Computed values

- gaseous Fe(acac)3, name: tris(acetylacetonato)iron: ωB97X-D3(BJ) Fe partial atomic charge (Hirshfeld) 0.58 e, least positive Hirshfeld charge on one acetylacetonato ligand -0.20 e, most positive Hirshfeld charge on one acetylacetonato ligand -0.18 e, unpaired spin population on iron from Hirshfeld analysis 4.25, lowest Hirshfeld spin population on one acetylacetonato ligand 0.25, highest Hirshfeld spin population on one acetylacetonato ligand 0.26